Within HSE, F on O's site next to Y on Hf's site in monoclinic HfO2 (P21/c) (charge +1, spin 1/2, on the O site with 3 Hf at a mean 2.08 Å, about C1 symmetry, nucleus: Hf with 7 O at 2.04 to 2.24 Å, 2.15 Å from the atom with the most spin) (remark: the isotropic part lacks core polarization) is found to have an isotropic component of the ¹⁷⁷Hf hyperfine tensor of -17.0 MHz and a ¹⁷⁷Hf dipolar HFC A_dip (A∥ = A_iso + 2A_dip) of -0.73 MHz. The tungsten–oxygen complex (W_Hf–O_i) in Hf1 O4 Zr1 (#7) (polar orthorhombic phase, Hf and Zr in alternate (001) planes, charge +1, spin 1/2, about C1 symmetry, nucleus: Hf with 7 O at 2.02 to 2.25 Å, 3.14 Å from the atom with the most spin) was studied in PBEsol on HSE06 geometries (remark: hardly checked against measurements for such a metal; this charge is never the stable one; the isotropic part lacks core polarization), where its isotropic component of the ¹⁷⁷Hf hyperfine tensor equals -1.25 MHz and its ¹⁷⁷Hf dipolar HFC A_dip (A∥ = A_iso + 2A_dip) equals -0.22 MHz. Within DD-PBE0 on HSE06 geometries, Si on Hf's site next to Si on Hf's site in HfSiO4 (I41/amd) (charge -1, spin 1/2, about C1 symmetry, nucleus: Hf with 8 O at 2.06 to 2.31 Å, 3.19 Å from the atom with the most spin) (remark: this charge is never the stable one; the isotropic part lacks core polarization) is found to have an isotropic component of the ¹⁷⁷Hf hyperfine tensor of 1.16 MHz and a ¹⁷⁷Hf dipolar HFC A_dip (A∥ = A_iso + 2A_dip) of 0.16 MHz. Within DD-PBE0 on HSE06 geometries, the chlorine–hafnium complex (Cl_O–Hf_Zr) in m-ZrO2 (charge 0, spin 1/2, on the O site with 3 Zr at a mean 2.09 Å, about C1 symmetry, nucleus: Hf with 6 O at 2.03 to 2.34 Å and 1 Cl at 2.42 Å, part of the defect, 4.63 Å from the atom with the most spin) (remark: hardly checked against measurements for such a metal; the isotropic part lacks core polarization) is found to have an isotropic component of the ¹⁷⁷Hf hyperfine tensor of 1.36 MHz and a ¹⁷⁷Hf dipolar HFC A_dip (A∥ = A_iso + 2A_dip) of 0.13 MHz.